Simulation summary

[GGA-PBE] fergusonite YNbO4 (C2/c), (110) surface, 14.4 Å film: CBM depth below vacuum = 1.94 eV
[HSE06@PBE] ZrPtS₂Se₂ (No. 6), isolated sheet, 1 layer (remark: doubtful): CBM depth below vacuum = 5.02 eV
[RPBE] A-type yttrium sesquioxide, (112̄0) surface, 5.5 Å film: CBM depth below vacuum = 1.03 eV [measured: Y2O3 (Ia-3): electron affinity = 1.84 eV]
[r2SCAN+D3(BJ)] Ga2TeSe (R3m), sheet, 3 layers (remark: doubtful): CBM depth below vacuum = 3.72 eV